compound & system & functional & E$_b$ (positive if bound) for (Al$_{\mathrm{Hf}}$–Lu$_{\mathrm{Hf}}$)′′ formed from Al$_{\mathrm{Hf}}$′ + Lu$_{\mathrm{Hf}}$′ [eV] \\
\hline
monoclinic hafnium oxide & Lu-for-Hf substitution complexed with an Al-for-Hf substitution & HSE06 hybrid DFT & 0.01 \\